the gas-phase reaction Si3H8 + H2O → SiH(SiH3)2(OH) + H2 by r²SCAN-D4//PBE0-D3(BJ) → reaction enthalpy at 298 K -59.3 kJ/mol